Simulation summary

compound	system	theory	remark	zero-point vibrational energy (ZPVE) correction to the forward barrier height, with H [eV]	zero-point energy contribution to the forward reaction barrier for deuterium [eV]	zero-point shift of the backward barrier, protium [eV]	zero-point energy correction to the reverse barrier for deuterium [eV]	reaction-energy shift from zero-point motion for ¹H [eV]	zero-point energy correction to the reaction energy, with deuterium [eV]
a Si dangling bond (backed by three O) near the interface of SiO2 on the polar faces of 4H-SiC	4.6 Å into the amorphous SiO2 from interface 1, the Si face, (0001), of 4H-SiC against SiO2, total charge 0, reaction: Si-H + H2S → Si-SH + H2	r2SCAN meta-GGA	one path at one site in one model; an end point may not be fully relaxed; the path dips below its end; the products have a lower arrangement; only H's modes are counted; not checked against measurements	-0.102	-0.072	0.020	0.014	-0.122	-0.086